{"compound": "AgZnPS4", "space_group": "Pna2_1, No. 33", "system": "Ag interstitial", "method": "r2SCAN with HSE06 band edges", "number of singly occupied orbitals in the +1 charge state": 0.00, "number of singly occupied orbitals in the 0 charge state": 1, "number of singly occupied orbitals in the -1 charge state": 0.00, "number of singly occupied orbitals in the -3 charge state": 0.00}
{"compound": "Bi2Se2S", "space_group": "Pnma, No. 62", "method": "r2SCAN+rVV10", "E_f [eV/atom]": -0.4}
{"compound": "Hf2Ti2C3", "space_group": "C2/m", "method": "r²SCAN", "density of states at the Fermi level with spin-orbit coupling [per eV per atom]": 0.34, "atomisation energy per atom including spin-orbit effects [eV/atom]": 7.27}
{"compound": "GaAs", "system": "B hopping between interstitial positions, q = -1", "method": "r²SCAN", "migration energy for three-dimensional diffusion [eV]": 0.90}